Calculated properties

r2SCAN gives polar orthorhombic Hf<sub>0.5</sub>Zr<sub>0.5</sub>O<sub>2</sub> (space group Pca2_1) with 6.25% of the cations replaced by La and 6.25% by Ta ((001) film at +2% biaxial strain, one quasi-random Hf14Zr14La2Ta2O64 cell, single domain, axis 1 the long one and 3 along the polarization as counted from fluorite) (remark: not checked against measurements) a d<sub>33</sub>,f along the film normal of -14.55 pm/V.

r2SCAN predicts that wurtzite-type ZnO with cadmium substituted on 8.33% of the cation sites ((0001) film at -3% biaxial strain, one quasi-random Zn44Cd4O48 cell, single domain) (remark: the same calculation in r2SCAN+rVV10 missed its lab check) has a d<sub>33</sub>,f along the film normal of 3.56 pm/V.

HSE06 predicts that wurtzite-type ZnS with calcium substituted on 25% of the cation sites (stress-free, one quasi-random Zn36Ca12S48 cell, single domain) (remark: not checked against measurements) has a thin-film piezoelectric coefficient d33,f along c, substrate-clamped of 12.05 pm/V.

HSE06 gives Pca21 Al:ZrO<sub>2</sub> (12.5% Al on the cation sublattice, 3.12% compensating V_O on the O sublattice, dopants filling adjacent (001) cation planes in sequence) (stress-free, Zr28Al4O62 cell, single domain, axis 1 the long one and 3 along the polarization as counted from fluorite) (remark: not checked against measurements; the polar phase is strongly distorted) a thin-film piezoelectric coefficient d33,f along c, substrate-clamped of -14.96 pm/V.